DFT results

Q: What does vdW-DF3-opt2 give for Ir2Ag5 [C2/m, no. 12]?
A: The DOS within ~0.2 eV of EF is 0.851 states/eV per atom.

Q: What does r2SCAN+SOC give for Zr4C3N [Cmmm, no. 65]?
A: The DOS within ~0.2 eV of EF is 0.174 states/eV per atom.